DFT results

We ran r²SCAN on GaV2C (R3m) and found that its wavelength at the reflectance minimum is 480 nm and its reflectance at the local minimum of the reflection spectrum is 45 %.

We ran r²SCAN+rVV10 on Bi2Sn3PtCa3 (P-62m) and found that its wavelength at the reflectance minimum is 660 nm and its reflectance at the local minimum of the reflection spectrum is 46 %.

We ran r²SCAN on Al5Ba5Si (P-6m2) and found that its wavelength at the reflectance minimum is 500 nm and its reflectance at the local minimum of the reflection spectrum is 45 %.

When Ga2Pd6Ca3 (Im-3m) is calculated with r²SCAN, the wavelength at the reflectance minimum is 440 nm and the reflectance at the local minimum of the reflection spectrum is 42 %.

When SnHf2Sb3 (P-4m2) is calculated with r²SCAN, the wavelength at the reflectance minimum is 400 nm and the reflectance at the local minimum of the reflection spectrum is 50 %.

When InZnAu4Mg2 (R-3m) is calculated with r²SCAN, the wavelength at the reflectance minimum is 710 nm and the reflectance at the local minimum of the reflection spectrum is 75 %.

When AlZn2 (I4/mmm) is calculated with r²SCAN, the wavelength at the reflectance minimum is 580 nm and the reflectance at the local minimum of the reflection spectrum is 73 %.

We ran r²SCAN on Au2MgSrGe2 (P-3m1) and found that its wavelength at the reflectance minimum is 510 nm and its reflectance at the local minimum of the reflection spectrum is 37 %.

When BiSc6Sb3As2 (C2/m) is calculated with r²SCAN, the wavelength at the reflectance minimum is 540 nm and the reflectance at the local minimum of the reflection spectrum is 41 %.

When Ga6RuLa (P4/mmm) is calculated with r²SCAN, the wavelength at the reflectance minimum is 430 nm and the reflectance at the local minimum of the reflection spectrum is 50 %.

We ran r²SCAN on Zn3Ti4 (P6/mmm) and found that its wavelength at the reflectance minimum is 740 nm and its reflectance at the local minimum of the reflection spectrum is 54 %.

When Ti8C3N (P63mc) is calculated with r²SCAN, the wavelength at the reflectance minimum is 420 nm and the reflectance at the local minimum of the reflection spectrum is 39 %.